* CuAu-I Ga0.5Al0.5As, substitutional Cu on the Al site, ordered alloy: HSE06 (remark: this charge state isn't settled) nearest-neighbor Cu-As distance (charge state -2) 2.38 angstrom, distance of the Cu atom from the lattice site, charge -2 0.01 angstrom